DFT results

With r²SCAN+rVV10, we obtain for Li₄SmY₃Te₈ in R3̄m, rhombohedral a volume of 28.7 Å³/atom. With r²SCAN+rVV10, we obtain for PdPt₃S₈ in R3̄m, rhombohedral a computed least direct gap slope with log volume of 3.88 eV and a hydrostatic bulk modulus of 33.0 GPa. Calculations on C₁₂H₁₄O₂ in P1̄, triclinic with r²SCAN+rVV10 yield an energy above hull of 168 meV/atom, a cohesive energy of 4.85 eV/atom and a density of 1.32 g/cm³. With r²SCAN+rVV10, we obtain for PbInI3 in R-3 an energy above hull of 55 meV/atom, a cohesive energy of 2.62 eV/atom, a density of 5.23 g/cm³ and a formation energy with spin-orbit coupling of -0.536 eV/atom. With r2SCAN, we obtain for HfZrPdAg in P4mm, tetragonal a mean Bader basin volume (Hf) of 16.8 Å³, a mean Bader basin volume (Zr) of 18.1 Å³, a mean Bader basin volume (Pd) of 20.4 Å³ and a mean Bader basin volume (Ag) of 20.1 Å³. With r2SCAN, we obtain for Mg₂InAl in I4/mmm, tetragonal a colour CIELAB (L*) of 93, a colour CIELAB (a*) of 0.00, a colour CIELAB (b*) of -2 and a colour CIELAB (C*) of 2. With r²SCAN+U, we obtain for SnV(PO₄)₂ in P2₁/m, monoclinic an electron density of states mass of 0.67 m_e, an effective density of conduction states at 300 K of 1.4e+19 per cm³, a distance to the next conduction band of its spin of 0.91 eV, a hole mass of 40 m_e, a hole density of states mass of 14 m_e and an effective density of valence states at 300 K of 1.4e+21 per cm³. Calculations on HfZr3 in Pmmn with r2SCAN yield a wavelength (dip in reflectance) of 740 nm and a reflectance (dip in reflectance) of 59 %. With r²SCAN+U, we obtain for Ba₃ZnFe₂O₉ in P3̄m1, trigonal an interband ε2 (0.5 eV) of 37, an interband ε2 (0.75 eV) of 21, an interband ε2 (1 eV) of 9.6, an interband ε2 (1.25 eV) of 7.2, an interband ε2 (1.5 eV) of 5.8 and an interband ε2 (2 eV) of 4.6. Calculations on AuTaS₂ in P6̄m2, hexagonal with r2SCAN yield a quadrupole coupling size (S) of 9.97 MHz and a highest NQR line (S) of 4.98 MHz. Calculations on Ca₂Pt₃O₈ in R3̄m, rhombohedral with GW (G0W0@r²SCAN) yield a computed least direct gap of 3.20 eV, a quasiparticle weight at valence top of 0.75, a quasiparticle weight at conduction bottom of 0.77, a computed band gap with spin-orbit coupling of 3.12 eV and a computed least direct gap with spin-orbit coupling of 3.25 eV. With r2SCAN, we obtain for AuHf₄S₈ in F4̄3m, cubic an interband ε2 (0.5 eV) of 0.91, an interband ε2 (0.75 eV) of 0.38, an interband ε2 (1 eV) of 0.66, an interband ε2 (1.25 eV) of 0.86, an interband ε2 (1.5 eV) of 1.1 and an interband ε2 (2 eV) of 1.5. With r2SCAN, we obtain for Ir-193 Moessbauer spectrometry of Fe₃Rh₄Ir in Pmma, orthorhombic an isomer shift against Ir metal (Ir) of 0.86 mm/s. Calculations on NbOCl2 in C2 with r²SCAN+rVV10 yield an energy above hull of 0.0 meV/atom, a cohesive energy of 5.19 eV/atom and a density of 3.71 g/cm³. With r2SCAN, we obtain for Nb2Be17 in R-3m a formation energy of -0.21 eV/atom. With r2SCAN, we obtain for Hf₃TaC₄ in R3̄m, rhombohedral a unscreened plasma energy of free electrons of 4.92 eV, a least unscreened plasma energy over polarisations of 4.67 eV, a lowest plasmon of 21.96 eV, a sunlight absorbed by an opaque piece of 53 %, a daylight through a 10 nm film of 36 % and a width of hyperbolic range of 0.00 eV.